Calculated properties

DFT-HSE06 gives HgSc2Se2Te2 [C2] (+3% biaxial strain in the (001) plane, other dimensions held) a calculated smallest direct gap of 2.050 eV.